Simulation summary

According to rev-vdW-DF2, a parallel bilayer of CdI2-type ZnBr2 on ZrSe2 sliding from AbC AbC to AbC BcA stacking (registry given bottom first, anions in caps, strained to a shared lattice constant a) (remark: not checked against measurements) has a lattice constant of 3.759 Å, a change in the electrostatic potential step (vacuum above minus below) of -52.9 mV and a switchable 2D polarization (half the magnitude of the change in the vertical dipole per area) of 0.234 pC/m.
At the DFT-HSE06 level, Hg on Sn's site in rutile SnO2 (space group P42/mnm) (charge +1, spin 1/2, about C2h symmetry, nucleus: Sn with 6 O at 2.04 to 2.13 Å, 3.88 Å from the atom with the most spin, mean of 2 alike) (remark: the isotropic part lacks core polarization) shows an isotropic ¹¹⁹Sn hyperfine coupling a of 27.7 MHz and an axial ¹¹⁹Sn hyperfine coupling b (A∥ = a + 2b) of -0.63 MHz.
At the one-shot HSE06 on r²SCAN+rVV10 orbitals and geometries level, an unsupported (101) nanosheet comprising 8 cationic layers of orthorhombic Pca21-ZrO₂ (37 Å² surface cell with 1 O chemisorbed on each side in a peroxide configuration, polar along [001]) (remark: not checked against measurements) shows an energy of the crystal that it was cut from relative to the bulk monoclinic (P21/c) phase of 62.4 meV per cation.
According to rev-vdW-DF2, atomic Cl adsorbed on Si-terminated IrSi(011) (axes b < a < c) precovered with 12.7 F per nm² (1.57 nm² cell) (remark: the surface itself rearranges; the layer rearranges into a lower form than its reference; an adsorbed state may be short-lived; the search may have missed a lower arrangement of the layer; may include a further rebuilding of the surface; the layer is metastable) has a net Bader charge on the adsorbate of -0.52 e, a work function change on adsorption of -0.01 eV and a highest harmonic wavenumber of the adsorbate of 269 cm-1.
According to LAK on r²SCAN geometries, an In atom (bonded to 6 O; 3.44 Å from the defect) at an O vacancy with one H 2.8 Å away (charge -1; as H on metal; the missing O was bonded to 4 In; the metals nearest to the vacant site are In at 1.8 Å, In at 2.1 Å, In at 2.1 Å, In at 2.6 Å and In at 3.7 Å) in amorphous In2O3 (remark: such values missed their lab check, which had only other elements; a learned potential made the glass; it may ionize in a larger cell; metals trap two of the electrons, and in HSE06 such forms are almost never as stable as charge +1) has a quadrupole coupling C_Q of ¹¹⁵In of 181 MHz.
According to DFT-r2SCAN, chromium disilicide (space group No. 180) (C40, tension ∥ [21̄1̄0], all other σ_ij = 0) has a true tensile stress (at 15% tensile strain) of 33.9 GPa, a true tensile stress (at 17.5% tensile strain) of 34.7 GPa, a true tensile stress (at 20% tensile strain) of 34.2 GPa and a true tensile stress (at 22.5% tensile strain) of 31.9 GPa.
According to r²SCAN with HSE06 band edges, Bi on B's site in Al7BN8 (space group Cm) (an ordered alloy, with the pure elements as reservoirs) (remark: not converged with the cell's size; not checked against measurements) has a formation energy with Fermi level in mid gap of 3.89 eV and a most stable charge with Fermi level in mid gap of 0.00 e.
According to r²SCAN+rVV10, a C atom (in C5H10O2; bonded to 4 C) of reacted tBuCOOH (turned into C6H13O2 (with CH3 from the slab, on Si)) on amorphous SiO2 with 2.1 OSiMe3 and 2.1 OH per nm² (coverage 0.69 per nm²) (remark: one small patch, and a learned potential made the glass; the surface is metastable, as it has a lower form; other products may be lower) has a shortest bond length C-C of 1.53 Å, a longest bond length C-C of 1.55 Å and a height above the adsorbate-free surface's top heavy atom of 1.4 Å.